When Al2LuN3 in Immm is calculated with MACE-MPA-0 (machine-learned potential), the modulus of rigidity (Hill average) is 128.2 GPa, the Young's modulus E in the Hill approximation is 323.9 GPa, the ν_VRH is 0.264, the v_L (polycrystal) is 7.365 km s⁻¹, the transverse acoustic velocity v_T in polycrystalline form is 4.172 km s⁻¹ and the Debye characteristic temperature from elastic data is 637.2 K.

We ran DFT (PBEsol) on Sr2Na2CS in P-6 (under uniaxial strain of +3% in the [0001] direction) and found that its volume is 21.8 Å³/atom.

We ran DFT (PBE) on ordered In0.5Al0.5N in P3m1 (under uniaxial strain of -1% in the [0001] direction) and found that its min. optical phonon freq. at Γ (imag. as negative) is 144.1 cm⁻¹.

When ordered Mg0.25Cd0.5Zn0.25O in Pmmm (pressurized to 3 GPa) is calculated with hybrid DFT (HSE06), the calculated VBM–CBM gap is 1.40 eV.

We ran PET-MAD-S 1.6 (machine-learned potential) on V6CN5 in P2/m (remark: without LO-TO splitting) and found that its highest optical phonon frequency at Γ is 722 cm⁻¹.

We ran DFT-LDA on GaIn2P3 in I-4m2 (with the lattice vectors of In2GaAs3) and found that its average nearest-neighbour interatomic distance is 2.532 Å and its mean P-site bond distance (CN = 4) is 2.555 Å.

We ran GW (G0W0 from PBE) on aluminum antimonide in F-43m (under biaxial strain of -3.6% in the (001) plane, other dimensions fixed) and found that its calculated VBM–CBM gap is 1.51 eV. When unstrained AlSb (F-43m) is measured, the band gap is 1.6 eV (300 K).

When TiSnO4 in Pmn21 is calculated with revPBE, the calculated VBM–CBM gap is 1.77 eV.

We ran DFT (r2SCAN) on K2CoNiF6 in P4/mmm (remark: doubtful: it includes the strain energy of another functional's geometry) and found that its ΔE_f is -2.37 eV atom⁻¹.

We ran DFT (PBE) on Zr2MgO5 in Cmcm and found that its density is 4.331 g cm⁻³, its average nearest-neighbour interatomic distance is 2.037 Å, its lattice constant a is 3.998 Å, its unit-cell edge length b is 10.44 Å, its unit cell dimension c is 10.54 Å and its mean Zr-site bond distance (CN = 6) is 2.120 Å.

We ran DFT-LDA on Ru2P in Fm-3m and found that its density of states within about 0.2 eV of the Fermi energy is 1.221 states/eV per atom, its average Fermi velocity is 5.118 10⁵ m/s, its modulus of rigidity (Hill average) is 62.28 GPa, its Young's modulus E in the Hill approximation is 174.0 GPa, its elastic stiffness coefficient c11 is 477.5 GPa and its elastic stiffness coefficient c12 is 184.2 GPa.

When PZO in Pnma is calculated with DFT (r2SCAN), the calculated VBM–CBM gap is 3.13 eV.